First-principles data

Crystal	Space group	Theory	Remark	Mixing enthalpy with respect to Fm3̄m Ir₂ZnGa and Fm3̄m Ir₂ZnAl [meV per atom]
Ir₆Zn₃Al₂Ga	Immm	optB88-vdW	doubtful: it includes the strain energy of another functional's geometry	-1.511